Compound, Case, Method, Remark, "ΔEB(O 1s, initial state) with respect to the pristine-film O average [eV]", "Initial-state contribution to the O 1s binding energy shift, referenced to the same atom with no defect present [eV]"
low-density a-InGaZnO₄ (ρ = 5.53 g/cm³), "O atom (bonded to 2 In and 1 Zn; 3.04 Å from the defect) at interstitial H (charge -1; as H on metal; nearest metals Zn at 1.7 Å, In at 1.9 Å, Zn at 3.0 Å, Ga at 3.3 Å and Ga at 3.5 Å)", DFT (r2SCAN), "not checked against measurements; a learned potential made the glass; usually not the lowest form at this charge; without the cell's charged background, about 0.2 eV higher per unit of positive charge; with the core hole its sign may differ", -0.07, -0.15